According to PBEsol, the band of the antisymmetric Si-Cl stretch of Cl bonded to Si (2 modes per cell) at the reacting site after the step SiCl2(g) + Cl* → SiCl3* (at a surface Si atom) on Si(001)(2×1)-Cl (cell area 2.4 nm²) (remark: the product may have lower forms) has an intensity-weighted ⟨ν̃_harm⟩ of 579 cm^-1.